ordered VI$_{1.25}$Br$_{0.75}$ (Cm, no. 8) was studied in LDA (remark: not the ground state), where its largest spin moment on one atom equals 2.976 μB.